1. BiPbMg₃BaF in P4/nmm, ion: Mg, by: vacancy: the learned potential PET-MAD (on structures that it relaxed and DFT didn't) MLIP energy barrier for magnesium migration via the vacancy mechanism 0.51 eV
2. PtMg₂O₄ in Imma, ion: Mg, by: vacancy: the learned potential PET-MAD (on structures that it relaxed and DFT didn't) MLIP energy barrier for magnesium migration via the vacancy mechanism 0.53 eV, Mg vacancy migration barrier for 3D diffusion (machine-learning potential) 1.90 eV